Calculated properties

Calculations on AlGaNi₆ [No. 123] ((001) plane strained biaxially by -1.5%) with DFT-PBEsol yield a mean density of states in a window of roughly ±0.2 eV centred on E_F of 0.923 states/eV per atom, a spin polarization near the Fermi level of -37.03 %, a largest single-site spin moment (m_max) of 0.231 Bohr magnetons, an energy relative to the unstrained structure of 3.873 meV atom⁻¹ and an average in-plane normal stress (+ tensile, − compressive) of -3.619 GPa.
Calculations on Al₂Ni [No. 164] with rVV10 yield a cell volume per atom of 13.9 Å³ per atom.